First-principles data

Q: What does r2SCAN+rVV10 shifted to the HSE06 gap give for C4H14N2O7S2Zn in P-1?
A: The long-wavelength limit of the optical refractive index n_∞ is 1.65, the high-frequency dielectric constant is 2.72, the index of refraction at 589 nm is 1.67, the long-wavelength Δn is 0.032, the Δn at 589 nm is 0.034 and the Abbe no. is 56.